Calculations on RuO(dmpd) adsorbed on Ru(10-11) (dmpd: 2,4-dimethylpentadienyl) with RPBE//rev-vdW-DF2 (remark: the same calculation in rev-vdW-DF2 missed its lab check) yield a formation energy (against Ru(s), CH4(g), H2O(g) and H2(g)) of 7.35 eV.